First-principles data

r2SCAN meta-GGA run on Cs2Ti(IO3)6 (R-3) finished: EFG tensor eigenvalue V_zz for Cs = 4.23 ×10²¹ V/m², quadrupole asymmetry parameter for cesium = 0.00, magnitude of e²qQ/h at the Cs site = 0.351 MHz, highest zero-field quadrupole resonance frequency of the Cs nuclei = 0.075 MHz, EFG tensor eigenvalue V_zz for Ti = 0.008 ×10²¹ V/m², quadrupole asymmetry parameter for titanium = 0.00